compound	space group	theory	remark	ΔE_mix vs. P4/mmm RhAu2Zn3 and P4/mmm RhCd2Zn3 [meV/atom]
Rh2Cd3AuZn6	I4mm	PBEsol	doubtful: the cell and its end members may not have kept one structure	-9.945